Computed values

Crystal; System; Theory; Stretched C-H bond length in the TS geometry (bond breaking) [angstrom]; ν_imag of the transition state (magnitude, slab frozen) [1/cm]; Bader charge on the adsorbate in the transition state (net) [e]; Zero-point energy correction to the forward activation energy [eV]
reaction Ru(PhEt)(chd)* → Ru(cyclo[C(CHCH3)CHCHCHCHCH])(chd)* + H* on Ru(0001) precovered with 5.0 O per nm²; 1.59 nm² cell, PhEt: ethylbenzene, chd: 1,3-cyclohexadiene; rev-vdW-DF2; 1.53; 873; 0.05; -0.12